clean α-Al₂O₃(0001), surface Al atom (bonded to 3 O, and to C of the adsorbate; 0.4 Å above the adsorbate-free surface's top heavy atom; one of 2 alike) beside intact adsorbed AlMe2Cl, coverage 0.73 per nm² / HSE06 ΔSCF on r2SCAN+rVV10 geometries (remark: its lab check passed, but had no case like this; its calibration, in a metal, may not carry over) / BE(Al 2p3/2) relative to E_vac of the surface prior to adsorption (single-line experimental calibration) 78.87 eV